Simulation summary

Q: What does PBEsol+D3(BJ) give for Cs2 Hg1 K2 Sb2 (R-3m)?
A: The computed smallest direct gap is 0.833 eV.

Q: What does hybrid DFT (HSE06) give for the (010) surface of BeZnS2 (Cm) (3.6 Å film)?
A: The computed smallest direct gap is 4.767 eV.

Task: estimate the rev-vdW-DF2 result for Bi2 Cs5 Cu1 (R-3m).
Answer: computed smallest direct gap 0.684 eV

Task: estimate the hybrid DFT (HSE06) result for a (110)-oriented surface of As1 B2 P1 (I-42d) (8.2 Å thick).
Answer: computed smallest direct gap 1.563 eV